Calculated properties

r2SCAN meta-GGA run on Sr-Ca-Zn compound SrCa2Zn (P4mm) finished: volume-normalised absorption cross-section of a small spherical particle in water over 400–700 nm = 56 μm²/μm³, volume-normalised absorption cross-section of a small spherical particle in water over 700–1350 nm = 5.2 μm²/μm³